Simulation summary

According to PBE, a sheet of Y2Te2S has an average distance from each atom to its closest neighbor of 2.959 Å, a thickness t measured between outermost atomic centres of 6.804 Å, an a-axis lattice constant of 4.194 Å and a mean bond length between the Y site and its 6 nearest neighbours of 2.959 Å. According to PBE, hexagonal CoAg₃ (P6̄m2) (-1% biaxial strain in the (0001) plane) has a D(E) averaged from about 0.2 eV below to about 0.2 eV above EF of 0.693 states/eV per atom, a Fermi velocity averaged over the Fermi surface of 4.655 10⁵ m/s, an electron spin polarization in an energy window around EF of -57.40 %, a max. atomic spin moment ms of 1.828 Bohr magnetons and a mean in-plane normal stress in the tension-positive convention of -2.166 GPa. At the HSE06 level, an atomically thin sheet of SnSb₂Te₄ (+0.8% biaxial strain in its plane) (remark: doubtful: the step to a band edge, which was taken from another method's bands, may not hold here) shows an E_vac − E_VBM of 5.29 eV. At the HSE06@PBE level, trigonal Al₃PAsSb (P3m1) shows a calculated direct band gap of 1.226 eV. According to HSE03, orthorhombic niobium pentoxide (Nb₂O₅) (Cmmm) has a calculated band gap of 2.64 eV. When Nb2O5 (phase not stated) is measured, the band gap is 3.41 eV. At the PBE level, NaCl-type magnesium telluride shows a Voigt–Reuss–Hill shear modulus of 30.88 GPa, a Hill-averaged Young's modulus of 75.88 GPa, a longitudinal wave velocity of the polycrystalline aggregate of 4.306 km/s, a transverse sound velocity vt of the polycrystalline aggregate of 2.554 km/s and a θD from elastic constants of 281.9 K. At the PBE level, Mn3Co2O5 (R-3m) shows a magnetization M of 1.84 Bohr magnetons per atom. At the PBEsol level, tetragonal AuGaTe₂ (P4/nmm) shows a D(E) averaged from about 0.4 eV below to about 0.4 eV above EF of 0.425 states/eV per atom. According to PBEsol, V2O2Se (I41md) has a D(E) averaged from about 0.2 eV below to about 0.2 eV above EF of 0.831 states/eV per atom, an electron spin polarization in an energy window around EF of 28.49 % and a max. atomic spin moment ms of 1.134 Bohr magnetons. According to PBE, orthorhombic ordered Sn₀.₂₅Si₀.₇₅O₂ (Immm) (-1.5% biaxial strain in the (010) plane) has an energy relative to the unstrained structure of 8.162 meV per atom and a mean in-plane normal stress in the tension-positive convention of -9.751 GPa. According to HSE06, tetragonal SrPbF₄ (P4/mmm) (on the lattice of SrCaF4) has a calculated band gap of 5.41 eV. At the PBE level, trigonal ordered Cd₀.₅Zn₀.₅Te (P3m1) shows an atomic volume of 32.5 A^3/atom. According to PBE, tetragonal FeRh₂Pd (P4mm) has an intraband plasma energy for polarisation parallel to the c axis of 3.848 eV, a ρ0λ averaged over transport directions of 6.352 10⁻¹⁶ Ω m², a ρλ figure of merit for basal-plane transport of 5.177 10⁻¹⁶ Ω m² and a product of resistivity and electron mean free path along the c direction of 11.63 10⁻¹⁶ Ω m². According to r2SCAN, ZrTi2VO8 (Cm) has a mean bond length between the Zr site and its 6 nearest neighbours of 2.081 Å. At the SCAN level, cubic Mg₄TiSiO₈ (F4̄3m) shows a hole effective mass (harmonic mean over directions) of 2.195 m0. At the PBE level, an atomically thin sheet of TiSnS₄ (remark: without LO-TO splitting) shows a highest-frequency Γ mode without LO–TO splitting of 354 cm-1. At the HSE06@PBE level, Hg4GeS6 (Cc) (+0.75% biaxial strain in the (001) plane) shows a calculated direct band gap of 1.096 eV. According to PBE, trigonal Ba₂SrO₃ (P3̄m1) (at 1 GPa) has a volume change of -1.330 %. According to PBEsol, tetragonal WCrN (P4/nmm) (+2% uniaxial strain along [110], other dimensions held) has a D(E) averaged from about 0.2 eV below to about 0.2 eV above EF of 0.519 states/eV per atom, an energy relative to the unstrained structure of 8.651 meV per atom and a uniaxial tensile stress (negative in compression) of 13.25 GPa. According to revPBE, Rb2Mg8YLuSb8 (C2/m) (+2% biaxial strain in the (001) plane, other dimensions held) has an average electron effective mass of 0.28 m0. At the PBE level, an atomically thin sheet of AlBN₂ shows an E_vac − E_VBM of 5.36 eV. At the r2SCAN level, YScSi2O7 (C2) shows an atomic volume of 12.2 A^3/atom. According to LDA, alpha′-CoFe has a D(E) averaged from about 0.2 eV below to about 0.2 eV above EF of 0.964 states/eV per atom, a Fermi velocity averaged over the Fermi surface of 3.159 10⁵ m/s, an electron spin polarization in an energy window around EF of -66.27 % and a max. atomic spin moment ms of 2.623 Bohr magnetons. Experimentally, it has an ordered moment of 3 μB (B2, for Fe, ordered alloy, approximate value, polarised neutron diffraction). According to PET-OMAD-S (machine-learned potential), In2AlP2As (Imm2) has an atomic volume of 24.5 A^3/atom. At the PBE level, an atomically thin sheet of TiZr₂S₆ (-1.2% uniaxial strain in its plane, at right angles to a shortest lattice vector) shows an electron affinity of 5.54 eV. According to LDA, NbMoSe3S (P3m1) (-1.5% biaxial strain in the (0001) plane) has a calculated band gap of 0.00 eV. At the PBE level, rhombohedral ordered Sn₀.₇₅Si₀.₂₅O₂ (R3̄) (+3% biaxial strain in the (10-10) plane) shows a mean in-plane normal stress in the tension-positive convention of 9.921 GPa. According to MACE-MPA-0 (machine-learned potential), orthorhombic Ta₂AuPd (Pmmm) (remark: without LO-TO splitting) has a highest-frequency Γ mode without LO–TO splitting of 168 cm-1. According to r2SCAN, tetragonal Ba₃Nb₂SnO₉ (P4/mmm) has a D(E) averaged from about 0.4 eV below to about 0.4 eV above EF of 0.188 states/eV per atom. According to PBE, cubic lithium bismuthide (Li₃Bi) (Fm3̄m) (at 2 GPa) has an atomic volume of 17.9 A^3/atom. According to PBEsol, zincblende mercury selenide (+2.4% biaxial strain in the (111) plane, other dimensions held) has a wavenumber of the lowest-lying optical phonon at the Brillouin zone centre (negative if imaginary) of 112.0 cm-1. According to PBE+D3(BJ), trigonal TiSnSe₄ (P3m1) has an a-axis lattice constant of 3.676 Å, a lattice parameter c of 12.06 Å, a mass per unit volume of 5.674 g cm⁻³, an average distance from each atom to its closest neighbor of 2.636 Å, a minimum first-shell coordination distance d_min of Se of 2.582 Å and a distance from Se to its farthest first-shell neighbor of 2.689 Å.